DFT results

crystal, case, functional, C-Al Mayer bond order (additional bond between the two reactants), total Hirshfeld charge on the first reactant's atoms [e]
product complex of the gas-phase ligand exchange Pt(CH3)3Cp + AlH3 → PtH(CH3)3 + AlH2Cp, 2S+1 = 1, ωB97X-D3(BJ), 0.82, -0.05